Task: estimate the rev-vdW-DF2//r2SCAN+rVV10 result for the reaction C2H3O2* + H2 → AcOH + H* at a full inhibitor layer of acetic acid (bound by AcOH + OH* → C2H3O2* + H2O; 0.7 per nm²) on methylated a-SiO₂ (SiOCH model) with 2.8 Si-CH₃ and 1.4 OH per nm² (in-plane cell area 1.45 nm²) (remark: r2SCAN+rVV10 missed its lab check on layers' densities and losses; one patch of a glass that a learned potential made; the slab may have a lower form).
Answer: surface reaction barrier starting from the adsorbed state 1.44 eV, transition-state energy relative to the separated reactants 1.36 eV, adsorbed-product state energy with respect to the isolated reactants 0.54 eV, reaction energy from the separated reactants to the separated products 0.92 eV and energy required to desorb the gaseous product 0.39 eV

Task: estimate the optB88-vdW//r2SCAN+rVV10 result for the reaction C4H10O3P* + H2O → BuPO3H2 + OH* at a full inhibitor layer of butylphosphonic acid (bound by BuPO3H2 + OH* → PC4H10O3* + H2O; 4.5 per nm²) on hydroxylated monoclinic ZrO2(-111), with 4.5 bridging OH per nm² (1.33 nm² cell) (remark: r2SCAN+rVV10 missed its lab check on layers' densities and losses; a higher saddle may lie on the way; the reference surface relaxed to a lower form).
Answer: surface reaction barrier starting from the adsorbed state 0.78 eV and transition-state energy relative to the separated reactants 0.34 eV

Task: estimate the r2SCAN+rVV10 result for the etch step (*Si)SiBr3 → *SiBr + SiBr2(g) (SiBr2 leaving; once the site has reacted with 2 HBr) on (2×1) Si(100) with Br on every dimer atom, one each (1.18 nm² slab cell) (remark: this method missed its lab check on barriers; includes the strain of a crowded layer).
Answer: activation barrier 1.23 eV and reverse barrier from the adsorbed products 1.12 eV

Task: estimate the r2SCAN+rVV10 result for the etch step (*Ge)(*GeH)(*Si)SiH + H(g) → (*Ge)(*Si)SiH2 + *GeH• (H• breaking the Si-Ge dimer bond, from the Si side) on Si0.5Ge0.5(100)-(2×1), with one H on each dimer atom (at a site where one Si atom starts bonded to H at 1.49, Si at 2.36, Ge at 2.40, Ge at 2.45 Å, 1.22 nm² cell) (remark: this method missed its lab check on barriers; no saddle was found; one random arrangement of the alloy; semilocal DFT tends to lower or remove radicals' barriers).
Answer: transition-state energy relative to the initial state of the path 0.00 eV